Simulation summary

RPBE//rev-vdW-DF2 predicts that Al(Me-amd) adsorbed on Ru(10-11) (Me-amd: N,N'-dimethylacetamidinate) (remark: the same calculation in rev-vdW-DF2 missed its lab check) has a ΔE_f [Al(s), CH₄(g), NH₃(g), H₂(g) reference] of 3.51 eV.
r2SCAN+rVV10//rev-vdW-DF2 predicts that AlCpI adsorbed on Al-terminated Al3Ta(110) (remark: the same calculation in rev-vdW-DF2 missed its lab check) has a ΔE_f [Al(s), CH₄(g), HI(g), H₂(g) reference] of 3.99 eV.
rev-vdW-DF2 predicts that CN adsorbed on Ni-terminated δ-Ni2Si(100) (axes b < a < c) (remark: this method missed its lab check) has a formation energy E_f with respect to gaseous CH₄, NH₃ and H₂ of 1.95 eV.
HSE06 gives the fluorine-on-oxygen substitutional defect in InGaZnO₄ (amorphous, low density, 5.53 g/cm³) (where the host O had bonds of 1.98 Å to Zn and 2.15, 2.40 and 2.40 Å to In, Fermi level at the bottom of the conduction band, with respect to 1/2 F₂ and 1/2 O₂) (remark: a learned potential made the glass; not checked against measurements; one site in one model) a formation energy in charge state +1 of -1.58 eV and a formation energy in charge state -1 of -0.27 eV.
HSE06 (relaxed in HSE06) gives F_O in amorphous In-Ga-Zn-O (In:Ga:Zn = 3:1:1) (O site, host d(O–Zn) = 1.96, 2.06, 2.14 Å and d(O–In) = 2.08 Å, E_F = E_CBM, μ = ½E(F₂) and ½E(O₂)) (remark: a learned potential made the glass; not checked against measurements; one site in one model) a formation energy in charge state +1 of -1.46 eV.
optB88-vdW//rev-vdW-DF2 gives adsorbed cyclo[CCCHCHCHCHCHCH] on the Si-terminated IrSi(011) surface (axes b < a < c) (remark: the same calculation in rev-vdW-DF2 missed its lab check) a ΔE_f [CH₄(g)/H₂(g) reference] of 9.76 eV.
HSE06 gives an N vacancy near the interface of a SiO₂ layer on the polar faces of GaN (1.3 Å into the GaN from interface 1, the Ga face, (0001), of GaN against SiO2, at a site bonded to 4 Ga, Fermi level at the VBM of GaN, against N2 molecules) (remark: one site in one model; the defect moves or rebonds away from this site; not checked against measurements) a defect formation energy in charge state +1 of 0.20 eV.
HSE06 predicts that F on O's site in amorphous In-Zn oxide (In:Zn = 2:1) (at an O site originally bonded to Zn at 2.07 Å, Zn at 2.10 Å, In at 2.17 Å, In at 2.32 Å, Fermi level at the conduction band minimum, against ½F2 and ½O2) (remark: a learned potential made the glass; not checked against measurements; one site in one model; in a larger cell the conduction band may take its electrons; includes a lasting rearrangement of the glass) has a formation energy in charge state -1 of 1.28 eV.
rev-vdW-DF2 predicts that AlH2Cp adsorbed on Al-terminated γ-TiAl(110) (remark: this method missed its lab check; a bond is so stretched that an adsorbate may be little more than its pieces; some starts fell apart, so it may be short-lived) has a formation energy (against AlH2Cp(g)) of -2.26 eV and a formation energy (reference species: Al(s), CH₄(g), H₂(g)) of 4.33 eV.
optB88-vdW//rev-vdW-DF2 predicts that atomic phosphorus adsorbed on rhodium (211) (remark: the same calculation in rev-vdW-DF2 missed its lab check) has a ΔE_f [PH₃(g)/H₂(g) reference] of -2.78 eV.
r2SCAN gives interstitial Cl in amorphous In-Ga-Zn oxide (In:Ga:Zn = 2:3:1) (at a site where it rests at charge -1 as a chloride ion, with Cl bonded to In at 2.54 Å, Ga at 2.56 Å, Fermi level at the conduction band minimum, against ½Cl2) (remark: a learned potential made the glass; not checked against measurements; one site in one model) a formation energy in charge state -1 of -0.93 eV.
optB88-vdW//rev-vdW-DF2 gives Ir(CH₃NC(CH₃)NCH₂)(ads) on Ir(111) (remark: the same calculation in rev-vdW-DF2 missed its lab check) a ΔE_f [Ir(s), CH₄(g), NH₃(g), H₂(g) reference] of 4.38 eV.
r2SCAN+rVV10//rev-vdW-DF2 predicts that Ru(PF₃) adsorbed on Ru/Si-terminated CsCl-type RuSi(110) (remark: the same calculation in rev-vdW-DF2 missed its lab check) has a ΔE_f [Ru(s), HF(g), PH₃(g), H₂(g) reference] of -1.57 eV.
RPBE//rev-vdW-DF2 gives Ru(CO)₂/RuAl(100) (Al-terminated) (remark: the same calculation in rev-vdW-DF2 missed its lab check) a ΔE_f [Ru(s), CH₄(g), H₂O(g), H₂(g) reference] of 2.64 eV.
RPBE//rev-vdW-DF2 predicts that CCHCHCC on Al/Ni-terminated NiAl(110) with 8.5 preadsorbed O atoms/nm² (A = 0.94 nm²) (remark: the same calculation in rev-vdW-DF2 missed its lab check on clean surfaces; the layer rearranges into a higher form than its reference, and a lower one may exist) has a ΔE_f [CH₄(g)/H₂(g) reference] of 9.85 eV and a change in adsorbate binding energy from the clean surface (positive = weakened, negative = strengthened) of 1.03 eV.
rev-vdW-DF2 gives RhF/RhSi(011) (MnP-type, Si-terminated, axes b < a < c) (remark: this method missed its lab check; a bond is so stretched that an adsorbate may be little more than its pieces) a formation energy (reference species: Rh(s), HF(g), H₂(g)) of -0.05 eV.
r2SCAN predicts that an interstitial H atom near the interface of Al₂O₃ with Al₀.₂₅Ga₀.₇₅N(0001) (2.4 Å into the amorphous Al2O3 from interface 1, the Ga face, (0001), of Al0.25Ga0.75N against Al2O3, bonded to 1 O at charge +1, bonded to 3 Al at charge -1, Fermi level at the VBM of Al0.25Ga0.75N, against H2 molecules) (remark: one site in one model; its depth differs with its charge; not checked against measurements) has a defect formation energy in charge state +1 of -1.68 eV.
rev-vdW-DF2 gives CH₃CHCH/CoSi₂(111) (Si-terminated) (remark: this method missed its lab check) a ΔE_f [CH₄(g)/H₂(g) reference] of 2.20 eV.
r2SCAN+rVV10//rev-vdW-DF2 predicts that CH3CH2C adsorbed on Si-terminated Mo3Si(110) (remark: the same calculation in rev-vdW-DF2 missed its lab check) has a ΔE_f [CH₄(g)/H₂(g) reference] of 2.68 eV.
HSE06 predicts that H at an interstitial site in amorphous In-Zn oxide (In:Zn = 5:1 at. ratio) (mean over 16 sites with 2 In around the site, Fermi level at the conduction band minimum, against ½H2) (remark: a learned potential made the glass; not checked against measurements) has an E_f (q = -1, hydride only at q = -1) of 1.49 eV.
HISS predicts that N on O's site in amorphous In2O3 (at an O site originally bonded to In at 2.17 Å, In at 2.18 Å, In at 2.29 Å, In at 2.37 Å, Fermi level at the conduction band minimum, against ½N2 and ½O2) (remark: a learned potential made the glass; not checked against measurements, and a related check on crystals missed; one site in one model) has a formation energy in charge state +1 of 5.10 eV and a formation energy in charge state -1 of 4.67 eV.
r2SCAN+rVV10//rev-vdW-DF2 gives SiH₂Cl on the Si-terminated tetragonal MoSi₂(112) surface at an initial F coverage of 14.5 atoms/nm² (A = 1.24 nm²) (remark: the same calculation in rev-vdW-DF2 missed its lab check on clean surfaces; the surface itself rearranges; the layer rearranges into a higher form than its reference, and a lower one may exist; the layer has a lower arrangement that the search missed; may include a further rebuilding of the surface) a formation energy E_f with respect to gaseous SiH₄, HCl and H₂ of -1.09 eV.
HISS gives N on O's site in amorphous In-Ga-Zn oxide (In:Ga:Zn = 1:3:2) (at an O site originally bonded to Ga at 1.86 Å, Ga at 1.87 Å, Ga at 2.19 Å, In at 2.30 Å, Fermi level at the conduction band minimum, against ½N2 and ½O2) (remark: a learned potential made the glass; not checked against measurements, and a related check on crystals missed; one site in one model; includes a lasting rearrangement of the glass) a formation energy in charge state +1 of 6.42 eV.
r2SCAN+rVV10//rev-vdW-DF2 predicts that Mo((CH3)3CN)2(N(CH3)2)(NH3) adsorbed on Mo/N-terminated β-Mo2N(001) (remark: the same calculation in rev-vdW-DF2 missed its lab check; the program warned about an electronic state; some starts fell apart, so it may be short-lived) has a ΔE_f [Mo(s), CH₄(g), NH₃(g), H₂(g) reference] of 4.05 eV.
RPBE//rev-vdW-DF2 predicts that CH₃CO on the (321) surface of molybdenum (remark: the same calculation in rev-vdW-DF2 missed its lab check) has a formation energy E_f with respect to gaseous CH₄, H₂O and H₂ of 1.54 eV.
r2SCAN+rVV10//rev-vdW-DF2 gives Ta(NH3)Cp(CO) adsorbed on N-terminated ε-TaN(10-11) (remark: the same calculation in rev-vdW-DF2 missed its lab check) a ΔE_f (vs. Ta(s), CH₄(g), H₂O(g), NH₃(g), H₂(g)) of 3.39 eV.
r2SCAN predicts that F_O in amorphous In-Ga-Zn-O (In:Ga:Zn = 5:1:6) (averaged over sites, E_F = CBM, ½F₂ and ½O₂ references) (remark: a learned potential made the glass; not checked against measurements; some sites trap no further electrons; some of its traps are shallow in r2SCAN, and may ionise in a larger cell) has a formation energy in charge state -1 of 0.67 eV.
optB88-vdW//rev-vdW-DF2 gives AlH(CH3) adsorbed on Al/Sc-terminated Al3Sc(111) precovered with 16.4 Al per nm² (1.16 nm² cell) (remark: the same calculation in rev-vdW-DF2 missed its lab check on clean surfaces; the surface itself rearranges; an adsorbed state may be short-lived) an E_f relative to Al(s) and CH₄(g) of -0.06 eV and a change in adsorbate binding energy from the clean surface (positive = weakened, negative = strengthened) of 0.39 eV.
RPBE//rev-vdW-DF2 predicts that AlCpCl adsorbed on Al-terminated θ-CuAl2(001) (remark: the same calculation in rev-vdW-DF2 missed its lab check) has a ΔE_f [Al(s), CH₄(g), HCl(g), H₂(g) reference] of 5.01 eV.
r2SCAN+rVV10//rev-vdW-DF2 gives the CH₂CH₂CHCHCH ring adsorbed on Ni(111) (remark: the same calculation in rev-vdW-DF2 missed its lab check) a ΔE_f [CH₄(g)/H₂(g) reference] of 4.57 eV.
r2SCAN+rVV10//rev-vdW-DF2 predicts that CHCN on the (0001) surface of cobalt (remark: the same calculation in rev-vdW-DF2 missed its lab check) has a formation energy E_f with respect to gaseous CH₄, NH₃ and H₂ of 3.62 eV.
r2SCAN predicts that F on O's site in amorphous In-Ga-Zn oxide (In:Ga:Zn = 4:1:1) (at an O site originally bonded to Zn at 1.96 Å, In at 2.09 Å, In at 2.14 Å, In at 2.20 Å, Fermi level at the conduction band minimum, against ½F2 and ½O2) (remark: a learned potential made the glass; not checked against measurements; one site in one model; in a larger cell the conduction band may take its electrons) has a formation energy in charge state -1 of 1.63 eV.